Calculations on tetragonal ordered AlP₀.₆Sb₀.₄ [I4̄m2, #119] with M06 yield a calculated minimum direct band gap of 2.192 eV.
Calculations on kesterite Ag₂ZnSiS₄ with SOGGA yield a calculated minimum direct band gap of 1.678 eV. Measurements on Ag2ZnSiS4 (Pc) find an optical gap of 3.28 eV.
With EV93, we obtain for Ba4Zn2As3P [Cm] a calculated minimum direct band gap of 1.142 eV.
With B3LYP, we obtain for orthorhombic barium dioxide (BaO₂) [Cmcm, #63] (uniaxial strain ∥ [010]: -1.2%) a calculated minimum direct band gap of 4.669 eV.
With DFT (PBEsol), we obtain for orthorhombic Ge₃SeTe₂ [Immm, #71] (remark: doubtful: the gap is so narrow that the bands may be crossed or inverted) a calculated minimum direct band gap of 0.035 eV.
With PBEsol0, we obtain for Zn3S2Te [P3m1] (-0.5% biaxial strain in the (0001) plane) a calculated minimum direct band gap of 1.819 eV.
With mTASK, we obtain for rhombohedral CdBeZn₂S₄ (cadmium beryllium zinc sulfide) [R3m, #160] a calculated minimum direct band gap of 3.612 eV.
Calculations on triclinic Li₂ScTlS₂Se₂ [P1, #1] (uniaxial strain ∥ [010]: -2.25%) with HSE06 hybrid DFT yield a calculated minimum direct band gap of 2.841 eV, an E_strain of 0.783 meV atom⁻¹ and a uniaxial stress (+ tensile, − compressive) of -0.428 GPa.
With HSE06 hybrid DFT, we obtain for monoclinic Ba₂LaNbO₆ (barium lanthanum niobium oxide) [C2/m, #12] ([010] axis strained by +2%, remaining dimensions unchanged) a calculated minimum direct band gap of 4.606 eV.
With r2SCAN meta-GGA, we obtain for Rb2H2S [I4/mmm] a calculated minimum direct band gap of 3.683 eV.
With r2SCAN0+SOC, we obtain for tetragonal Ba₄SbBiO [I4mm, #107] a calculated minimum direct band gap of 1.582 eV.
With HSE06 hybrid DFT, we obtain for tetragonal ordered Cs₀.₅Li₀.₅I [P4/nmm, #129] a calculated minimum direct band gap of 5.061 eV.